Simulation summary

- thallium bismuth vanadium bromide (TlBiVBr6) [P-31c]: r2SCAN+U+rVV10 splitting between the top valence band and the next same-spin band 0.00 eV
- Mg2AuGa [P21/m]: r2SCAN Au-5d N(E_F) per eV per Au atom 0.065, Ga-4s N(E_F) per eV per Ga atom 0.051, Ga-4p N(E_F) per eV per Ga atom 0.66
- Zr6MnSb2 [P-62m]: r2SCAN magnetization M 0.00 Bohr magnetons per atom
- NaLi3GeO4 [I41/a]: r2SCAN electron effective mass in the ab plane 0.51 m0, electron effective mass along the c axis 0.53 m0
- zirconium cobalt iridium silicide (Zr2CoIr3Si4) [P-4m2]: r2SCAN shear modulus μ 63.0 GPa, E-modulus 172 GPa, Poisson's ratio ν 0.37, ρ 10.1 g cm⁻³, bulk modulus 212 GPa, universal anisotropy index A^U 0.49
- sodium barium platinum hydride (Na2BaPtH8) [P-3m1]: r2SCAN formation energy from the elements -0.45 eV/atom
- CuSn(BO3)2 [P-1]: r2SCAN electron effective mass m_e* at 9° from a 11 m0, electron effective mass m_e* at 8° to [01−1] 18 m0
- K2STeTl [P2_1/m]: r2SCAN+rVV10 real part of the dielectric constant at a wavelength of 633 nm 5.1, Im(ε) at 633 nm 1.3
- Ca7Mn5O23SrTi3 [P1]: r2SCAN+U V/N 11.2 A^3/atom
- ZrNiAl2 intermetallic [R-3m]: r2SCAN magnetization M 0.11 Bohr magnetons per atom
- Na2UTeO7 [Ama2]: r2SCAN compression modulus 85 GPa
- yttrium tin selenide (Y2SnSe4) [Cmcm]: r2SCAN+rVV10 first-neighbor distance r(Y–Se) 2.81 angstrom, first-neighbor distance r(Sn–Se) 2.83 angstrom
- Tl3Th2PuTe6 [C2/m]: r2SCAN+rVV10 first-neighbor distance r(Th–Te) 3.16 angstrom, first-neighbor distance r(Pu–Te) 3.19 angstrom, first-neighbor distance r(Tl–Te) 3.42 angstrom
- lithium yttrium cobalt fluoride (LiYCoF6) [P4_2nm]: r2SCAN+U shifted to the HSE06 gap refractive index n (λ → ∞) 1.48, electronic contribution to the dielectric constant 2.18, refractive index n (λ = 589 nm) 1.49, Δn(λ → ∞) 0.026, birefringence at 589 nm 0.027, Abbe number 85
- La2NSe [R-3m]: r2SCAN ρλ product along the least favorable axis 32.1 ×10⁻¹⁶ Ω m²
- GeLa4NSi [Cmcm]: r2SCAN per-atom electron population of the occupied La(5d) states 1.8, barycentre of the filled part of the La 5d band referenced to the Fermi energy -2.21 eV, per-atom electron population of the occupied La(4f) states 0.2, barycentre of the filled part of the La 4f band referenced to the Fermi energy -1.88 eV, per-atom electron population of the occupied Ge(4s) states 1.4, barycentre of the filled part of the Ge 4s band referenced to the Fermi energy -7.85 eV